c-boron nitride, C_B–C_N pair, charge +1, spin 1/2, about Cs symmetry, nucleus: N with 4 B at 1.53 to 1.58 Å, 2.65 Å from the atom with the most spin
functional: PBEsol on HSE06 geometries
a_iso(¹⁴N): 0.64 MHz
dipolar hyperfine coupling T of ¹⁴N (A∥ = A_iso + 2T): 1.79 MHz
C_Q(¹⁴N): 0.39 MHz
Voronoi spin population of the atom: 0.027 electrons

wurtzite gallium(III) nitride [P6_3mc], Sc_Ga–Va_N pair, charge +2, spin 1/2, about Cs symmetry, nucleus: N with 4 Ga at 1.90 to 1.98 Å, 3.73 Å from the atom with the most spin, mean of 4 alike
functional: DD-PBE0 on HSE06 geometries
a_iso(¹⁴N): 5.72 MHz
dipolar hyperfine coupling T of ¹⁴N (A∥ = A_iso + 2T): 1.79 MHz
C_Q(¹⁴N): 0.72 MHz
Voronoi spin population of the atom: 0.034 electrons

wurtzite aluminum nitride [P6_3mc], Cr_Al, charge -2, spin 5/2, about C3v symmetry, nucleus: N with 4 Al at 1.88 to 1.90 Å, 3.22 Å from the atom with the most spin
functional: DD-PBE0 on HSE06 geometries
a_iso(¹⁴N): 1.86 MHz
dipolar hyperfine coupling T of ¹⁴N (A∥ = A_iso + 2T): 0.26 MHz
C_Q(¹⁴N): -0.14 MHz
Voronoi spin population of the atom: 0.021 electrons

β-Si3N4 [P63/m], Hg on Si's site, charge -3, spin 1/2, about Cs symmetry, nucleus: N with 3 Si at 1.72 to 1.77 Å, 3.09 Å from the atom with the most spin, mean of 2 alike
functional: DD-PBE0 on HSE06 geometries
remark: this charge is never the stable one
a_iso(¹⁴N): 2.69 MHz
dipolar hyperfine coupling T of ¹⁴N (A∥ = A_iso + 2T): 0.88 MHz
C_Q(¹⁴N): -2.33 MHz
Voronoi spin population of the atom: 0.022 electrons